Calculated properties

According to PBE+U, Gd$_{3}$Ru$_{6}$B$_{2}$Sn$_{2}$ (No. 189) has a lattice constant a of 6.983 Å and a lattice constant c of 5.621 Å. At the PBE level, YGaAl$_{2}$O$_{6}$ (No. 155) (R32 ordered phase, 0% dissimilar pairs) shows a volume of 10.5 Å³/atom. At the HSE06@PBE level, YInN$_{2}$ (No. 11) (under biaxial strain of +1.5% in the (010) plane) shows a calculated smallest direct gap of 1.445 eV. At the PBE level, LuGa$_{2}$AlO$_{6}$ (No. 146) shows an electron effective mass of 0.30 m_e. According to r2SCAN, Al$_{4}$HfTiO$_{10}$ (No. 38) has a formation energy of -3.42 eV/atom. At the PET-OMat-S (machine-learned potential) level, Ti$_{3}$PtSi$_{4}$ (No. 6) shows a volume of 15.0 Å³/atom. At the GLLB-SC level, HfPtS$_{4}$ (No. 10) shows a calculated band gap of 1.09 eV. At the optB86b-vdW level, AgScO$_{2}$ (No. 123) shows a mean Fermi velocity of 2.168 10⁵ m/s. At the LDA level, Cu$_{2}$InAlTe$_{4}$ (No. 82) shows a hole mass (harmonic mean over directions) of 0.130 m_e. At the PBEsol level, CoWP (No. 62) ([010] axis strained uniaxially by +3%) shows a longest distance from Co to its first shell of neighbours of 2.352 Å and a mean transverse strain of -0.878 %. At the LDA level, CdHg4Se5 (Imm2) shows a volume of 28.2 Å³/atom. At the SevenNet-0 (machine-learned potential) level, PdPtZn$_{2}$ (No. 123) shows a formation energy of -0.56 eV/atom.